Calculated properties

r²SCAN+rVV10 run on amorphous HfO2 with 6.7×10¹⁴ OH/cm², dimethylbis(methylcyclopentadienyl)hafnium adsorbed, 1.19 nm² cell (remark: crowded by its periodic images; one patch of a glass that a learned potential made) finished: supercell dipole moment change due to adsorption, positive when the positive end points to the vacuum = -0.01 e Å, ΔE_ZPE of adsorption = 0.04 eV, entropy change upon adsorption within the harmonic approximation, T = 250 °C, p = 1 bar = -195 J/(mol K)
r²SCAN+rVV10 run on NH2/NH-terminated amorphous Si3N4 (4.3 NH2/nm², 4.3 NH/nm²), 1-hexyne adsorbed, 1.16 nm² cell (remark: one patch of a glass that a learned potential made; the slab has a lower form) finished: supercell dipole moment change due to adsorption, positive when the positive end points to the vacuum = -0.12 e Å, ΔE_ZPE of adsorption = 0.03 eV, entropy change upon adsorption within the harmonic approximation, T = 250 °C, p = 1 bar = -173 J/(mol K)
r²SCAN+rVV10 run on AlN(0001) fully covered by NH2 and NH3 in a 3:1 ratio, one per top Al site, (ethylcyclopentadienyl)(pyrrolyl)ruthenium adsorbed, 1.00 nm² cell (remark: the polar slab has an unscreened field) finished: supercell dipole moment change due to adsorption, positive when the positive end points to the vacuum = 0.41 e Å, ΔE_ZPE of adsorption = 0.02 eV, entropy change upon adsorption within the harmonic approximation, T = 250 °C, p = 1 bar = -188 J/(mol K)
r²SCAN+rVV10 run on TiN(111), with a full layer of O in the places of the next N, and H on one O in three, tetrakis(dimethylamido)molybdenum adsorbed, 0.93 nm² cell (remark: a lower, reacted state exists) finished: supercell dipole moment change due to adsorption, positive when the positive end points to the vacuum = 0.51 e Å, ΔWF upon adsorption = -1.01 eV, ΔE_ZPE of adsorption = 0.02 eV, entropy change upon adsorption within the harmonic approximation, T = 250 °C, p = 1 bar = -193 J/(mol K)